Within DFT-PBEsol, La2FeGe4 (Amm2, #38) is found to have a unit-cell parameter a of 4.238 Å, a unit-cell parameter b of 4.325 Å, a c lattice constant of 16.21 Å, a mass density of 6.976 g/cm^3 and a mean nearest-neighbour distance of 2.613 Å.

Within DFT-HSE06, Mg4La4N4SO3 (Cm, #8) (biaxially strained by +3% in the (001) plane) is found to have a unit-cell parameter a of 11.96 Å, a unit-cell parameter b of 7.919 Å, a c lattice constant of 8.207 Å, a mass density of 4.604 g/cm^3, a mean nearest-neighbour distance of 2.156 Å and a shortest O nearest-neighbour distance of 1.968 Å.

HfRuCl6 (P-31m, #162) was studied in r2SCAN+rVV10 (remark: doubtful: two programs disagree under rev-vdW-DF2), where its unit-cell parameter a equals 6.166 Å.

Within DFT-r2SCAN, MgScIr4 (F-43m) (+1% uniaxial strain along [111]) is found to have a unit-cell parameter a of 7.347 Å, a mass density of 14.04 g/cm^3, a mean nearest-neighbour distance of 2.738 Å, a shortest Ir nearest-neighbour distance of 2.584 Å, a maximum first-shell bond length around iridium of 2.613 Å and an average transverse strain of -0.278 %.